Computed values

Calculations on the gas-phase dissociative electron attachment e⁻ + Al(iPr)Cl → Al(iPr) + Cl⁻ with CCSD(T)//ωB97X-D3(BJ) (remark: not checked against measurements) yield a thermochemical threshold energy at 0 K of 0.10 eV.
Calculations on the electron-attachment-induced fragmentation of vapor-phase ReH2 into ReH⁻ and neutral H with CCSD(T)//ωB97X-D3(BJ) (remark: not checked against measurements; a ground state's spin is unsure) yield a thermochemical threshold energy at 0 K of 1.76 eV.
Calculations on the gas-phase dissociative electron attachment e⁻ + VCl3(SMe) → VCl2(SMe) + Cl⁻ with B2GP-PLYP-D3(BJ)//ωB97X-D3(BJ) (remark: not checked against measurements) yield a thermochemical threshold energy at 0 K of 0.27 eV.
With B2GP-PLYP-D3(BJ)//ωB97X-D3(BJ), we obtain for the SiH3⁺ + CH2⁻ channel in the electron-impact ion-pair dissociation of gas-phase CH2SiH3 (parent molecule: silylmethyl radical) (remark: not checked against measurements) a thermochemical threshold energy at 0 K of 11.59 eV.
Calculations on dissociative electron attachment to gas-phase SiBrI2 yielding Br⁻ and SiI2 with ωB97M-V//ωB97X-D3(BJ) (remark: not checked against measurements) yield a thermochemical threshold energy at 0 K of -1.11 eV.
With CCSD(T)//ωB97X-D3(BJ), we obtain for the gas-phase ion-pair formation e⁻ + SiH3(dmae) → SiH2(dmae)⁺ + H⁻ + e⁻ (dmae: 2-dimethylaminoethoxo) (remark: not checked against measurements) a thermochemical threshold energy at 0 K of 7.47 eV.
With ωB97M-V//ωB97X-D3(BJ), we obtain for the appearance of O⁺ from gaseous POBr under electron impact (co-products: PBr + 2 e⁻) (remark: not checked against measurements; unsure, as CCSD(T) disagrees) a thermochemical threshold energy at 0 K of 20.32 eV.
Calculations on the gas-phase dissociative electron attachment e⁻ + ZrFCl2 → ZrCl2⁻ + F with ωB97M-V//ωB97X-D3(BJ) (remark: not checked against measurements) yield a thermochemical threshold energy at 0 K of 5.28 eV.
With CCSD(T)//ωB97X-D3(BJ), we obtain for the electron-attachment-induced fragmentation of vapor-phase COBr2 into CBr2⁻ and neutral O (remark: not checked against measurements) a thermochemical threshold energy at 0 K of 5.25 eV.
Calculations on the electron-attachment-induced fragmentation of vapor-phase PCl2 into PCl⁻ and neutral Cl with CCSD(T)//ωB97X-D3(BJ) (remark: not checked against measurements) yield a thermochemical threshold energy at 0 K of 2.09 eV.
Calculations on O⁻ formation from gaseous S(O)H2 by electron-induced ion-pair dissociation, leaving H2S⁺ with CCSD(T)//ωB97X-D3(BJ) (remark: not checked against measurements) yield a thermochemical threshold energy at 0 K of 11.68 eV.
With B2GP-PLYP-D3(BJ)//ωB97X-D3(BJ), we obtain for the electron-attachment-induced fragmentation of vapor-phase NbOF into NbF⁻ and neutral O (remark: not checked against measurements; a ground state's spin is unsure) a thermochemical threshold energy at 0 K of 6.83 eV.
Calculations on the appearance of I⁺ from gaseous CHCl2I under electron impact (co-products: CHCl2 + 2 e⁻) with B2GP-PLYP-D3(BJ)//ωB97X-D3(BJ) (remark: this method's mean absolute error is over its lab check's limit) yield a thermochemical threshold energy at 0 K of 12.10 eV.
Calculations on the gas-phase dissociative ionization e⁻ + Ta(OMe)2 → Ta(OMe)⁺ + OCH3 + 2 e⁻ with CCSD(T)//ωB97X-D3(BJ) (remark: not checked against measurements; a ground state's spin is unsure) yield a thermochemical threshold energy at 0 K of 12.11 eV.
Calculations on the gas-phase dissociative electron attachment e⁻ + Pd(acac) → Pd + acac⁻ (acac: acetylacetonato) with r2SCAN-D4//ωB97X-D3(BJ) (remark: not checked against measurements) yield a thermochemical threshold energy at 0 K of 0.32 eV.
Calculations on the gas-phase dissociative ionization e⁻ + ZnEtI → ZnEt + I⁺ + 2 e⁻ with ωB97M-V//ωB97X-D3(BJ) (remark: not checked against measurements) yield a thermochemical threshold energy at 0 K of 13.70 eV.